crystal & system & method & remark & shortest adsorbate-surface H(ads)···O(surf) contact (non-bonded) [Å] & largest change in Co-C bond length on adsorption [Å] \\
\hline
dicobalt hexacarbonyl tert-butylacetylene adsorbed on amorphous SiO2 with 4.1 Si-CH3 per nm² & molecularly adsorbed at 0.69 per nm² & r2SCAN+rVV10 & one small patch, and a learned potential made the glass & 2.31 & -0.010 \\